{"formula": "Cl/α-cristobalite SiO2(101) at a coverage of 4.9 nm⁻²", "case": "etch step (*O)3SiCl + HCl(g) + H2O(g) → (*O)2SiCl2 + *OH + H2O(g) (HCl breaking the Si-O back bond, with H2O as the proton's relay), 1.63 nm² slab model", "xc": "r2SCAN+rVV10", "remark": "not checked against measurements", "co-adsorption energy of the two reactant molecules (negative if bound) [eV]": -0.66, "ΔE_rxn with reactants and products at infinite separation [eV]": 1.24, "rxn energy (sep. reactants → sep. products, best site found) [eV]": 0.20, "reaction energy ΔE_r (free reactants to adsorbed products, desorption excluded) [eV]": 0.77}
{"formula": "β-Si3N4 (0001) surface with NH2 and NH densities of 6.0 and 6.0 nm⁻², respectively", "case": "reaction N-WCl4* + NH3 + NH3 → N-WCl3(NH2)* + NH3·HCl (co-reactant's ligand exchange; following N-H* + WCl5 → N-WCl4* + HCl; the grafted W is bonded to one N of the surface; one surface proton has also moved), lateral cell area of 1.50 nm²", "xc": "r2SCAN+rVV10", "remark": "not checked against measurements", "co-adsorption energy of both molecules before reaction, negative if bound [eV]": -1.37, "E(adsorbed products) − E(separated reactants), before desorption [eV]": -0.69}